DFT results

At the DFT-HSE06 level, Cu substituting for Zn (site 2 of 3) in orthorhombic intermetallic Ba₂Au₃Zn₄Sn [C222] (1/12 substitution) shows a substitution energy of 0.47 eV.
At the DFT-HSE06 level, triclinic In₂Ga₅GeP₂Sb₆ [P1] (two solute atoms near each other) shows a density of states within about 0.4 eV of the Fermi level of 0.059 states/eV per atom.
At the DFT (LDA) level, trigonal sodium zirconium fluoride Na₂ZrF₆ [P-31m] shows a calculated widest gap near the Fermi level of 7.033 eV and a calculated gap between filled and empty levels of 7.033 eV.
According to r2SCAN+rVV10, a neutral S-on-Se antisite (site 1 of 2) in monoclinic Pb₇S₄Se₃ [C2/m] (42-atom host supercell, chemical potentials taken from the elemental phases) has a formation energy of -0.10 eV.
According to v2-sregTM, the (11-20) surface of Ga3N2P [P3m1] (10.2 Å film) has an electron affinity of 4.40 eV.
At the DFT-PBEsol level, Zn substituting for Co in tetragonal ZrCo₂BSi [I4mm] (1/10 substitution) shows a substitution energy of 1.50 eV.
At the DFT (LDA) level, Li6NCl3 [P-3m1] (remark: doubtful: it includes the strain energy of another functional's geometry) shows a formation energy of -1.43 eV per atom.
At the DFT-PBEsol level, Al substituting for Ga (5-fold site) in orthorhombic intermetallic SrAu₂Ga₂ [Cmme] (1/12 substitution) shows a density of states within about 0.4 eV of the Fermi level of 0.419 states/eV per atom.
At the r2SCAN+D3(BJ)-ATM+SOC level, a neutral As vacancy in monoclinic Ga₂PAs [P2₁/m] (32-atom host supercell, chemical potentials taken from the elemental phases) (remark: doubtful: it includes the strain energy of another functional's geometry) shows a formation energy of 2.86 eV.
At the DFT-r2SCAN level, a neutral B vacancy in tetragonal Al₃BN₂P₂ [P-4m2] (64 atoms per supercell) shows a mean outward shift of the defect site's first shell of neighbours of -0.110 Å and a largest shift of a host atom of 0.113 Å.
According to r2SCAN+rVV10, trigonal NbW₃Se₄Te₄ [P3m1] has a lattice constant a of 3.457 Å and a lattice constant c of 27.12 Å.
At the DFT-HSE06 level, a (100)-oriented film of intermetallic Ca₂Pd₂Cu (roughly 7 angstroms thick, using the ordered phase's crystallographic axes, outermost calcium atoms replaced by strontium) shows a calculated band gap of 0.00 eV.
At the mBEEF level, Hg substituting for Al (3-fold site) in orthorhombic intermetallic NiAl₃ [Pnma] (1/24 substitution) shows a density of states within about 0.4 eV of the Fermi level of 0.293 states/eV per atom.
At the r2SCAN+D3(BJ) level, orthorhombic tantalum tungsten sulfide TaWS₄ [Pmma] shows a volume of 18.7 Å³ per atom.
According to r2SCAN+rVV10, rhombohedral PtSSe [R-3m] (remark: doubtful: it includes the strain energy of another functional's geometry) has a formation energy of -0.46 eV per atom.
According to DFT-r2SCAN, a neutral Y vacancy in cubic yttrium gallium oxide Y₃GaO [Pm-3m] (40-atom host supercell, chemical potentials taken from the elemental phases) has a formation energy of 0.40 eV.
At the DFT-PBEsol level, Hf substituting for Nb in tetragonal intermetallic NbRu₂Ni [P4/mmm] (1/8 substitution) shows a substitution energy of -0.32 eV.
According to DFT-PBEsol, Ti substituting for vanadium in hexagonal tantalum niobium vanadium nitride TaNb₂VN₄ [P-6m2] (1/4 substitution) has a density of states within about 0.4 eV of the Fermi level of 0.273 states/eV per atom.
At the HSE12s level, the (11-20) surface of LaHfAu2Ga2 [P-6m2] (6.7 Å film) shows a calculated band gap of 0.00 eV.
According to DFT-r2SCAN, N substituting for O (4-fold site) in Zr3TiO8 [P-43m] (3.12% N) has a net spin moment of the cell of 1 μB and a largest spin moment on one atom of 0.492 μB.
According to DFT-r2SCAN, Ta substituting for Ti in Ti4Ir7Si6 [Im-3m] (1 in 8) has a density of states within about 0.4 eV of the Fermi level of 0.771 states/eV per atom.
At the TM level, a nanosheet of monoclinic NpSeO₅ [P2₁/m] (2-layer) shows a net magnetic moment of 0.14 μB per atom.
At the DFT-HSE06 level, a neutral Zn vacancy (site 3 of 5) in trigonal Mg₃Zn₅S₅Te₃ [P3m1] (48 atoms per supercell) (remark: doubtful: the moment doesn't fit the electron count, so bands are partly filled on this k-mesh) shows a calculated widest gap near the Fermi level of 1.805 eV, a calculated gap between filled and empty levels of 0.000 eV, a net spin moment of the cell of 1 μB and a largest spin moment on one atom of 0.212 μB.
At the PET-OMAD-S (machine-learned potential) level, monoclinic intermetallic Ba₂Al [C2/m] shows a formation energy of -0.11 eV per atom.